First-principles data

CoPt8 (No. 139) by GGA-PBEsol => density of states within about 0.2 eV of the Fermi level 1.370 states/eV per atom, spin polarisation near the Fermi level -33.58 %, largest spin moment on one atom 2.117 μB